DFT results

Task: estimate the transition-state theory on optB88-vdW//r2SCAN+rVV10 result for the reaction [C3H4F3S]* + HfCl4 → Cl* + [C3H4F3S]HfCl3 at a full inhibitor layer of CF3C2H4SH (bound by CF3C2H4SH + OH* → C3H4SF3* + H2O; 3.3 per nm²) on amorphous HfO<sub>2</sub> with 6.7 OH/nm² (1.19 nm² periodic slab, gas held at 10 Pa) (remark: not checked against measurements; from a constrained structure, not a true saddle; one patch of a glass that a learned potential made; the constraint may raise the top; the products lie above the transition state; with estimated vibrations).
Answer: log10 of the rate constant of the reaction from the adsorbed state in s⁻¹ (250 °C) 5.4